Simulation summary

## α-cristobalite SiO2(101) with 4.9 single silanols per nm², band of the bend of CH bonded to two C and Hf (the 5th highest in wavenumber of 5 such; 3 modes per cell) at the reacting site after the step O-Hf(C5H5)(NMe2)(OH)* + H2O → O-Hf(C5H5)(OH)2* + HNMe2 (earlier: HfCp(NMe2)3 binds at O-H and loses NMe2 as HNMe2, then H2O replaces the grafted group's NMe2 with OH, releasing HNMe2), 1.6 nm² cell
rev-vdW-DF2 results
remark: such values missed their lab check in r2SCAN+rVV10; the product may have lower forms
intensity-weighted band centre (harmonic): 794 cm⁻¹

## amorphous InGaZnO4 surface carrying 6.9 × 10¹⁴ OH/cm², band of the bend of OH bonded to Ga (the higher in wavenumber of 2 such; one mode per cell) at the reacting site before the step O-H* + AlMe3 → O-AlMe2* + CH4, slab model with a cell area of 1.2 nm²
r2SCAN+rVV10 results
remark: such values missed their lab check in r2SCAN+rVV10; one small patch, and a learned potential made the glass
harmonic frequency ω: 987 cm⁻¹
harmonic wavenumber with deuterium substituted for hydrogen: 732 cm⁻¹